DFT results

1. Mg<sub>3</sub>Zn<sub>4</sub>Te<sub>7</sub> [R3m]: SevenNet-l3i5 (machine-learned potential) ΔH<sub>f</sub> -0.64 eV per atom
2. Rb<sub>2</sub>CaMgSb<sub>2</sub> [P-4m2]: SOGGA ΔH<sub>f</sub> -0.64 eV per atom
3. rhombohedral β-CuCNS: SCAN (remark: doubtful: it includes the strain energy of another functional's geometry) ΔH<sub>f</sub> 0.09 eV per atom
4. YIrAl [P-62m]: PBEsol ΔH<sub>f</sub> -0.88 eV per atom
5. NiCuAl [Cmcm]: AM05 ΔH<sub>f</sub> -0.42 eV per atom
6. ordered Mg<sub>0.5</sub>Cd<sub>0.5</sub>O [R3m]: LAK ΔH<sub>f</sub> -2.07 eV per atom
7. ordered Cd<sub>0.75</sub>Zn<sub>0.25</sub>S<sub>0.75</sub>Se<sub>0.25</sub> [Pm]: PBEsol ΔH<sub>f</sub> -0.65 eV per atom
8. ScAgSSe [R-3m]: HSE06 ΔH<sub>f</sub> -1.25 eV per atom
9. Y<sub>3</sub>Ag<sub>4</sub>InS<sub>8</sub> [C2/m]: PBEsol ΔH<sub>f</sub> -1.06 eV per atom
10. CaTaP2 [R-3m]: HSE06 (remark: doubtful: it includes the strain energy of another functional's geometry) ΔH<sub>f</sub> -1.00 eV per atom
11. W<sub>3</sub>Ge [P4/mmm]: HSE06 ΔH<sub>f</sub> 0.39 eV per atom
12. CuGaBr<sub>4</sub> [I-4]: PET-OMAD-S+D3(BJ) (machine-learned potential) ΔH<sub>f</sub> -0.83 eV per atom
13. HfTaAsP [P-6m2]: r2SCAN ΔH<sub>f</sub> -0.97 eV per atom
14. Ba<sub>2</sub>HfTaO<sub>6</sub> [Fm-3m]: mBEEF ΔH<sub>f</sub> -3.36 eV per atom
15. ScZrTaO<sub>6</sub> [P4<sub>2</sub>nm]: r2SCAN+rVV10 ΔH<sub>f</sub> -3.58 eV per atom
16. YTi<sub>2</sub>Ru<sub>3</sub> [P4/mmm]: LDA ΔH<sub>f</sub> -0.56 eV per atom